Computed values

Formula  System  Method  Remark  Result
gaseous Mo(iPr)F5  name: pentafluoro(isopropyl)molybdenum  binary-encounter-Bethe (BEB) theory on G0W0 levels//ωB97X-D3(BJ)  not checked against measurements  total electron-impact ionization cross section Q$_{ion}$(12 eV) 0.0911 Å²; total electron-impact ionization cross section Q$_{ion}$(15 eV) 0.655 Å²; total electron-impact ionization cross section Q$_{ion}$(20 eV) 3.86 Å²; total electron-impact ionization cross section Q$_{ion}$(30 eV) 9.70 Å²; total electron-impact ionization cross section Q$_{ion}$(50 eV) 15.5 Å²; total electron-impact ionization cross section Q$_{ion}$(70 eV) 17.6 Å²
gaseous GaMe2(OH)  name: hydroxodimethylgallium  binary-encounter-Bethe (BEB) theory on G0W0 levels//ωB97X-D3(BJ)  not checked against measurements  total electron-impact ionization cross section Q$_{ion}$(12 eV) 0.307 Å²; total electron-impact ionization cross section Q$_{ion}$(15 eV) 1.33 Å²; total electron-impact ionization cross section Q$_{ion}$(20 eV) 3.91 Å²; total electron-impact ionization cross section Q$_{ion}$(30 eV) 7.53 Å²; total electron-impact ionization cross section Q$_{ion}$(50 eV) 10.7 Å²; total electron-impact ionization cross section Q$_{ion}$(70 eV) 11.5 Å²
gaseous AlMe(OMe)2  name: dimethoxo(methyl)aluminium  binary-encounter-Bethe (BEB) theory on G0W0 levels//ωB97X-D3(BJ)  not checked against measurements  total electron-impact ionization cross section Q$_{ion}$(12 eV) 0.387 Å²; total electron-impact ionization cross section Q$_{ion}$(15 eV) 1.75 Å²; total electron-impact ionization cross section Q$_{ion}$(20 eV) 5.20 Å²; total electron-impact ionization cross section Q$_{ion}$(30 eV) 10.3 Å²; total electron-impact ionization cross section Q$_{ion}$(50 eV) 14.6 Å²; total electron-impact ionization cross section Q$_{ion}$(70 eV) 15.6 Å²
gaseous RuO3  name: ruthenium trioxide  binary-encounter-Bethe (BEB) theory on G0W0 levels//ωB97X-D3(BJ)  not checked against measurements  total electron-impact ionization cross section Q$_{ion}$(12 eV) 0.0983 Å²; total electron-impact ionization cross section Q$_{ion}$(15 eV) 0.664 Å²; total electron-impact ionization cross section Q$_{ion}$(20 eV) 2.33 Å²; total electron-impact ionization cross section Q$_{ion}$(30 eV) 5.00 Å²; total electron-impact ionization cross section Q$_{ion}$(50 eV) 7.63 Å²; total electron-impact ionization cross section Q$_{ion}$(70 eV) 8.55 Å²
gaseous TaF5(PMe3)  name: pentafluoro(trimethylphosphine)tantalum  binary-encounter-Bethe (BEB) theory on G0W0 levels//ωB97X-D3(BJ)  not checked against measurements  total electron-impact ionization cross section Q$_{ion}$(12 eV) 0.158 Å²; total electron-impact ionization cross section Q$_{ion}$(15 eV) 0.927 Å²; total electron-impact ionization cross section Q$_{ion}$(20 eV) 5.13 Å²; total electron-impact ionization cross section Q$_{ion}$(30 eV) 12.2 Å²; total electron-impact ionization cross section Q$_{ion}$(50 eV) 19.0 Å²; total electron-impact ionization cross section Q$_{ion}$(70 eV) 21.2 Å²
gaseous InEtCl2  name: dichloro(ethyl)indium  binary-encounter-Bethe (BEB) theory on G0W0 levels//ωB97X-D3(BJ)  not checked against measurements  total electron-impact ionization cross section Q$_{ion}$(12 eV) 0.377 Å²; total electron-impact ionization cross section Q$_{ion}$(15 eV) 2.53 Å²; total electron-impact ionization cross section Q$_{ion}$(20 eV) 6.49 Å²; total electron-impact ionization cross section Q$_{ion}$(30 eV) 11.8 Å²; total electron-impact ionization cross section Q$_{ion}$(50 eV) 16.0 Å²; total electron-impact ionization cross section Q$_{ion}$(70 eV) 16.9 Å²
gaseous NiCl2(NMe3)  name: dichloro(trimethylamine)nickel  binary-encounter-Bethe (BEB) theory on G0W0 levels//ωB97X-D3(BJ)  not checked against measurements  total electron-impact ionization cross section Q$_{ion}$(12 eV) 0.641 Å²; total electron-impact ionization cross section Q$_{ion}$(15 eV) 2.68 Å²; total electron-impact ionization cross section Q$_{ion}$(20 eV) 6.88 Å²; total electron-impact ionization cross section Q$_{ion}$(30 eV) 13.3 Å²; total electron-impact ionization cross section Q$_{ion}$(50 eV) 18.9 Å²; total electron-impact ionization cross section Q$_{ion}$(70 eV) 20.4 Å²
gaseous TaCpCl4  name: tetrachloro(cyclopentadienyl)tantalum  binary-encounter-Bethe (BEB) theory on G0W0 levels//ωB97X-D3(BJ)  not checked against measurements  total electron-impact ionization cross section Q$_{ion}$(12 eV) 1.20 Å²; total electron-impact ionization cross section Q$_{ion}$(15 eV) 5.13 Å²; total electron-impact ionization cross section Q$_{ion}$(20 eV) 12.2 Å²; total electron-impact ionization cross section Q$_{ion}$(30 eV) 21.7 Å²; total electron-impact ionization cross section Q$_{ion}$(50 eV) 28.9 Å²; total electron-impact ionization cross section Q$_{ion}$(70 eV) 30.1 Å²
gaseous InBr3  name: indium tribromide  binary-encounter-Bethe (BEB) theory on Hartree-Fock orbitals with an ωB97M-V threshold  not checked against measurements  total electron-impact ionization cross section Q$_{ion}$(12 eV) 0.423 Å²
gaseous InCl2(NSi2H6)  name: dichloro(disilylamido)indium  binary-encounter-Bethe (BEB) theory on G0W0 levels//ωB97X-D3(BJ)  not checked against measurements  total electron-impact ionization cross section Q$_{ion}$(12 eV) 0.285 Å²; total electron-impact ionization cross section Q$_{ion}$(15 eV) 3.02 Å²; total electron-impact ionization cross section Q$_{ion}$(20 eV) 8.23 Å²; total electron-impact ionization cross section Q$_{ion}$(30 eV) 15.0 Å²; total electron-impact ionization cross section Q$_{ion}$(50 eV) 20.2 Å²; total electron-impact ionization cross section Q$_{ion}$(70 eV) 21.0 Å²
gaseous SiCl3(OiPr)  name: trichloro(isopropoxy)silane  binary-encounter-Bethe (BEB) theory on Hartree-Fock orbitals with an ωB97M-V threshold  not checked against measurements  total electron-impact ionization cross section Q$_{ion}$(12 eV) 0.105 Å²; total electron-impact ionization cross section Q$_{ion}$(15 eV) 1.36 Å²
gaseous FeCl(CO)  name: carbonylchloroiron  binary-encounter-Bethe (BEB) theory on Hartree-Fock orbitals with an ωB97M-V threshold  not checked against measurements  total electron-impact ionization cross section Q$_{ion}$(12 eV) 0.294 Å²; total electron-impact ionization cross section Q$_{ion}$(15 eV) 1.26 Å²